HSE06+D3(BJ) predicts that Se replacing Si (Se_Si) in orthorhombic SiS2 (1 of 12 replaced) (remark: doubtful: it includes the strain energy of another functional's geometry) has a substitution energy of 4.16 eV.